Computed values

triclinic DySbO4 (P-1) by Boltzmann equation in r2SCAN -> fractional contribution of intermode tunnelling to κ_ph at T = 300 K from the phonon Boltzmann equation in r2SCAN 6.84 %, ratio of largest to smallest principal lattice thermal conductivity at 300 K from the phonon Boltzmann equation at the r²SCAN level 1.53, minimum principal component of κ_ph(300 K) from the BTE at the r²SCAN level 3.95 W/mK, average phonon linewidth-to-frequency ratio at 300 K from the Boltzmann transport equation with r2SCAN 1.48 %, avg. lattice thermal conductivity (LTC) at 300 K with the r2SCAN meta-GGA 5.28 W/mK
triclinic Ga2BaSiSe6 (P1) by Boltzmann equation in r2SCAN+rVV10 -> fractional contribution of intermode tunnelling to κ_ph at T = 300 K from the phonon Boltzmann equation in r2SCAN 10.91 %, ratio of largest to smallest principal lattice thermal conductivity at 300 K from the phonon Boltzmann equation at the r²SCAN level 1.17, minimum principal component of κ_ph(300 K) from the BTE at the r²SCAN level 0.85 W/mK, average phonon linewidth-to-frequency ratio at 300 K from the Boltzmann transport equation with r2SCAN 2.03 %, direction-averaged lattice contribution to the thermal conductivity at 300 K from Boltzmann transport theory at the r2SCAN level 0.90 W/mK
chalcopyrite BeSiAs2 by Boltzmann equation in r2SCAN -> fractional contribution of intermode tunnelling to κ_ph at T = 300 K from the phonon Boltzmann equation in r2SCAN 0.34 %, ratio of largest to smallest principal lattice thermal conductivity at 300 K from the phonon Boltzmann equation at the r²SCAN level 1.01, minimum principal component of κ_ph(300 K) from the BTE at the r²SCAN level 123.64 W/mK, average phonon linewidth-to-frequency ratio at 300 K from the Boltzmann transport equation with r2SCAN 0.21 %, avg. lattice thermal conductivity (LTC) at 300 K with the r2SCAN meta-GGA 124.0 W/mK
wurtzite-derived Mg2SbN3 (Cmc21) by Boltzmann equation in r2SCAN -> fractional contribution of intermode tunnelling to κ_ph at T = 300 K from the phonon Boltzmann equation in r2SCAN 0.36 %, ratio of largest to smallest principal lattice thermal conductivity at 300 K from the phonon Boltzmann equation at the r²SCAN level 1.25, minimum principal component of κ_ph(300 K) from the BTE at the r²SCAN level 38.24 W/mK, average phonon linewidth-to-frequency ratio at 300 K from the Boltzmann transport equation with r2SCAN 0.48 %, direction-averaged lattice contribution to the thermal conductivity at 300 K from Boltzmann transport theory at the r2SCAN level 41.69 W/mK
tetragonal Al2SiSe (I-42d) by Boltzmann equation in r2SCAN -> fractional contribution of intermode tunnelling to κ_ph at T = 300 K from the phonon Boltzmann equation in r2SCAN 0.79 %, ratio of largest to smallest principal lattice thermal conductivity at 300 K from the phonon Boltzmann equation at the r²SCAN level 1.06, minimum principal component of κ_ph(300 K) from the BTE at the r²SCAN level 17.42 W/mK, average phonon linewidth-to-frequency ratio at 300 K from the Boltzmann transport equation with r2SCAN 0.77 %, avg. lattice thermal conductivity (LTC) at 300 K with the r2SCAN meta-GGA 18.1 W/mK
tetragonal Al2SiTe (I-42d) by Boltzmann equation in r2SCAN+rVV10 -> fractional contribution of intermode tunnelling to κ_ph at T = 300 K from the phonon Boltzmann equation in r2SCAN 0.68 %, ratio of largest to smallest principal lattice thermal conductivity at 300 K from the phonon Boltzmann equation at the r²SCAN level 1.11, minimum principal component of κ_ph(300 K) from the BTE at the r²SCAN level 14.95 W/mK, average phonon linewidth-to-frequency ratio at 300 K from the Boltzmann transport equation with r2SCAN 0.68 %, average κ_lat (r2SCAN+vdW, 300 K) 16.1 W/mK
orthorhombic Zn2MgS3 (Cmc2_1) by Boltzmann equation in r2SCAN+rVV10 -> fractional contribution of intermode tunnelling to κ_ph at T = 300 K from the phonon Boltzmann equation in r2SCAN 0.94 %, ratio of largest to smallest principal lattice thermal conductivity at 300 K from the phonon Boltzmann equation at the r²SCAN level 1.17, minimum principal component of κ_ph(300 K) from the BTE at the r²SCAN level 14.56 W/mK, average phonon linewidth-to-frequency ratio at 300 K from the Boltzmann transport equation with r2SCAN 1.35 %, direction-averaged lattice contribution to the thermal conductivity at 300 K from Boltzmann transport theory at the r2SCAN level 15.70 W/mK
triclinic PdSm4O7 (P-1) by Boltzmann equation in r2SCAN -> fractional contribution of intermode tunnelling to κ_ph at T = 300 K from the phonon Boltzmann equation in r2SCAN 12.31 %, ratio of largest to smallest principal lattice thermal conductivity at 300 K from the phonon Boltzmann equation at the r²SCAN level 1.30, minimum principal component of κ_ph(300 K) from the BTE at the r²SCAN level 3.43 W/mK, average phonon linewidth-to-frequency ratio at 300 K from the Boltzmann transport equation with r2SCAN 2.44 %, avg. lattice thermal conductivity (LTC) at 300 K with the r2SCAN meta-GGA 3.96 W/mK
monoclinic BeCd2Te3 (Cc) by Boltzmann equation in r2SCAN+rVV10 -> fractional contribution of intermode tunnelling to κ_ph at T = 300 K from the phonon Boltzmann equation in r2SCAN 1.99 %, ratio of largest to smallest principal lattice thermal conductivity at 300 K from the phonon Boltzmann equation at the r²SCAN level 1.14, minimum principal component of κ_ph(300 K) from the BTE at the r²SCAN level 3.93 W/mK, average phonon linewidth-to-frequency ratio at 300 K from the Boltzmann transport equation with r2SCAN 1.19 %, direction-averaged lattice contribution to the thermal conductivity at 300 K from Boltzmann transport theory at the r2SCAN level 4.13 W/mK
FeSbSe (P21/c) by Boltzmann equation in r2SCAN+rVV10 -> fractional contribution of intermode tunnelling to κ_ph at T = 300 K from the phonon Boltzmann equation in r2SCAN 0.62 %, ratio of largest to smallest principal lattice thermal conductivity at 300 K from the phonon Boltzmann equation at the r²SCAN level 1.08, minimum principal component of κ_ph(300 K) from the BTE at the r²SCAN level 16.74 W/mK, average phonon linewidth-to-frequency ratio at 300 K from the Boltzmann transport equation with r2SCAN 0.37 %, direction-averaged lattice contribution to the thermal conductivity at 300 K from Boltzmann transport theory at the r2SCAN level 17.25 W/mK
rhombohedral IrAl6O12 (R-3) by Boltzmann equation in r2SCAN -> fractional contribution of intermode tunnelling to κ_ph at T = 300 K from the phonon Boltzmann equation in r2SCAN 9.80 %, mode-averaged phonon linewidth normalized by frequency at 300 K with the r2SCAN meta-GGA 1.8 %
rhombohedral VGa3O7 (R3m) by Boltzmann equation in r2SCAN -> fractional contribution of intermode tunnelling to κ_ph at T = 300 K from the phonon Boltzmann equation in r2SCAN 11.00 %, ratio of largest to smallest principal lattice thermal conductivity at 300 K from the phonon Boltzmann equation at the r²SCAN level 1.08, lowest directional κ_L at 300 K (r2SCAN) 3.92 W/mK, average phonon linewidth-to-frequency ratio at 300 K from the Boltzmann transport equation with r2SCAN 3.90 %, direction-averaged lattice contribution to the thermal conductivity at 300 K from Boltzmann transport theory at the r2SCAN level 4.14 W/mK
tetragonal BiIn2P (I-42d) by Boltzmann equation in r2SCAN+rVV10 -> fractional contribution of intermode tunnelling to κ_ph at T = 300 K from the phonon Boltzmann equation in r2SCAN 1.32 %, average phonon linewidth-to-frequency ratio at 300 K from the Boltzmann transport equation with r2SCAN 0.84 %
tetragonal Ga2Pb2Ca3SiO12 (I4_1/acd) by Boltzmann equation in r2SCAN -> fractional contribution of intermode tunnelling to κ_ph at T = 300 K from the phonon Boltzmann equation in r2SCAN 18.04 %, ratio of largest to smallest principal lattice thermal conductivity at 300 K from the phonon Boltzmann equation at the r²SCAN level 1.20, minimum principal component of κ_ph(300 K) from the BTE at the r²SCAN level 3.51 W/mK, average phonon linewidth-to-frequency ratio at 300 K from the Boltzmann transport equation with r2SCAN 1.64 %, avg. lattice thermal conductivity (LTC) at 300 K with the r2SCAN meta-GGA 3.74 W/mK
triclinic FeSi4P4 (P1) by Boltzmann equation in r2SCAN -> fractional contribution of intermode tunnelling to κ_ph at T = 300 K from the phonon Boltzmann equation in r2SCAN 0.20 %, ratio of largest to smallest principal lattice thermal conductivity at 300 K from the phonon Boltzmann equation at the r²SCAN level 1.20, minimum principal component of κ_ph(300 K) from the BTE at the r²SCAN level 40.56 W/mK, average phonon linewidth-to-frequency ratio at 300 K from the Boltzmann transport equation with r2SCAN 0.26 %, direction-averaged lattice contribution to the thermal conductivity at 300 K from Boltzmann transport theory at the r2SCAN level 44.14 W/mK
Zn2GeO4 (R-3) by Boltzmann equation in r2SCAN -> fractional contribution of intermode tunnelling to κ_ph at T = 300 K from the phonon Boltzmann equation in r2SCAN 11.62 %, maximum-to-minimum directional phonon thermal conductivity ratio at 300 K from the r²SCAN functional 1.88, lowest directional κ_L at 300 K (r2SCAN) 3.75 W/mK, mode-averaged phonon linewidth normalized by frequency at 300 K with the r2SCAN meta-GGA 1.8 %, direction-averaged lattice contribution to the thermal conductivity at 300 K from Boltzmann transport theory at the r2SCAN level 4.85 W/mK